KFrI2 (space group No. 166) (-3% biaxial strain in the (0001) plane) was studied in BEEF-vdW, where its energy relative to the unstrained structure equals 4.172 meV/atom and its mean in-plane stress (negative in compression) equals -0.396 GPa. Within PET-OMat-S (machine-learned potential), InK3Br4 (space group No. 139) (+3.6% biaxial strain in the (001) plane, other dimensions held) is found to have an energy relative to the unstrained structure of 9.406 meV/atom and a mean in-plane stress (negative in compression) of 1.014 GPa.